First-principles data

r²SCAN with spin–orbit coupling predicts that AlB2-type ZrB2 (P6/mmm) (r2SCAN structure) has a resistivity–mean free path product for transport along a, constant-λ approximation of 22.3 ×10⁻¹⁶ Ω m², a ρλ along the c axis at constant λ of 24.6 ×10⁻¹⁶ Ω m² and a resistivity × mean free path (constant MFP, based on direction-averaged conductivity) of 23.0 ×10⁻¹⁶ Ω m². PBEsol predicts that Sc3MgRu2 (P4/mmm) (r2SCAN structure) has a resistivity–mean free path product for transport along a, constant-λ approximation of 12.9 ×10⁻¹⁶ Ω m², a ρλ along the c axis at constant λ of 10.6 ×10⁻¹⁶ Ω m² and a resistivity × mean free path (constant MFP, based on direction-averaged conductivity) of 12.1 ×10⁻¹⁶ Ω m². r2SCAN gives K (Im-3m) (r2SCAN structure) a ρ₀λ product (constant mean free path approximation) of 22.9 ×10⁻¹⁶ Ω m². LAK gives LaPdTl (P-62m) (r2SCAN structure) a resistivity–mean free path product for transport along a, constant-λ approximation of 26.9 ×10⁻¹⁶ Ω m², a ρλ along the c axis at constant λ of 12.1 ×10⁻¹⁶ Ω m² and a resistivity × mean free path (constant MFP, based on direction-averaged conductivity) of 19.1 ×10⁻¹⁶ Ω m².